First-principles data

vacuum-separated ZrO2 (110) slab containing 6 cation planes and constructed from the nonpolar orthorhombic structure (space group Pbcn), indexed with a = 5.0 Å, b = 5.6 Å, c = 5.2 Å, no adsorbates, symmetry imposed by r²SCAN+rVV10 (remark: not checked against measurements; the Pbcn crystal isn't quite a minimum; keeps its phase only while its symmetry is held; the k-mesh can miss a band edge) => mean electron affinity χ of the two faces, referenced to the bulk conduction band minimum 1.49 eV
t-HfO2 (001) slab in vacuum (P42/nmc, 4 cation layers), orientation given for a 3.6 × 3.6 × 5.2 Å bulk cell, uncapped film at its equilibrium in-plane lattice constants, areas referred to the as-cut film by one-shot HSE06 on r²SCAN+rVV10 orbitals and geometries (remark: not checked against measurements; the film left that phase as it relaxed, and what it became depends on the search; the k-mesh can miss a band edge) => E_vac − E_CBM averaged over both faces 2.82 eV
unsupported (110) slab of rutile TiO2 (space group P42/mnm) containing 6 cation layers, p(2×1), clean surfaces, 1 substitutional Ta at Ti sites with 1 N at O sites per 38 Å² cell, dopants in the surface cation layer by one-shot HSE06 on r²SCAN+rVV10 orbitals and geometries (remark: not checked against measurements; one-shot gaps come out too wide in this compound; the k-mesh can miss a band edge) => χ (dopant-side surface) 4.08 eV, electron affinity (EA) at the face farther from the dopants 4.37 eV, calculated bandgap (counting any surface states) 3.6 eV
unsupported slab model of β-Ga2O3(100) built from 6 cation layers of the C2/m crystal, 5 H2O adsorbed per side per 35 Å², (2×1) surface unit cell, indices of the 12.2 × 3.0 × 5.8 Å bulk cell by one-shot HSE06 on r²SCAN+rVV10 orbitals and geometries (remark: not checked against measurements; some molecules are loosely bound and turn easily; sensitive to the arrangement of H; the k-mesh can miss a band edge) => electron affinity Eea of the termination with the higher vacuum energy, using the bulk conduction band edge 2.48 eV, bulk-referenced electron affinity (lower-vacuum-level side) 2.42 eV